When PdNiGe (space group P4/nmm) is calculated with r2SCAN-L, the ΔEf is -0.40 eV atom⁻¹.